AgMnSe2 (R3m) | SevenNet-l3i5 (machine-learned potential) | compression modulus: 61 GPa
C2CrHf4N3 (I4mm) | HISS (remark: not the ground state) | largest local spin magnetic moment μ_spin: 2.572 μ_B
HgInLaTe3 (Cmcm) | PBEsol | compression modulus: 25 GPa
PdTl6 (P4/mmm), using the PdIn6 cell parameters | HSE06 | density of states within about 0.2 eV of the Fermi energy: 0.368 states/eV per atom